Ga3Al5Sb2As6 (Cm) / PBE+D3 (remark: doubtful: it includes the strain energy of another functional's geometry) / energy relative to the composition-weighted average of Ga$_3$Al$_5$Sb$_8$ and Ga$_3$Al$_5$As$_8$ in their Cm forms 15.74 meV/atom